Sn₃TiS₇Se (#160), +1% strain applied along the [0001] axis; WC; computed band gap 0.39 eV